DFT results

According to PBEsol on HSE06 geometries, Ca on Ga's site next to interstitial H in wurtzite GaN [P63mc] (charge +1, spin 1/2, about C1 symmetry, nucleus: Ca with 4 N at 2.20 to 2.28 Å, part of the defect, 2.28 Å from the atom with the most spin) (remark: the isotropic part lacks core polarization) has an A_iso(⁴³Ca) of -0.41 MHz and an anisotropic ⁴³Ca hyperfine constant b (A∥ = a + 2b) of -2.76 MHz.
At the rev-vdW-DF2 level, Ag substituting for one N atom in the outermost layer of the TiN(100) surface (Ag relaxes off the site) shows a z(Ag) − z(top atoms of clean surface) of 1.65 angstrom, an off-centre displacement of the silver atom of 1.65 angstrom, a nearest Ag–Ti separation of 2.86 angstrom, a nearest Ag–N separation of 3.40 angstrom, a Bader charge on Ag of -0.63 e and a largest atomic displacement in the host lattice of 0.14 angstrom.